HSE06 predicts that orthorhombic Ir3Ru (space group Fmmm) has a DOS within ~0.4 eV of EF of 0.698 states/eV per atom.
N12 gives CaMg2Pd2 (space group I4/mmm) a DOS within ~0.4 eV of EF of 0.382 states/eV per atom.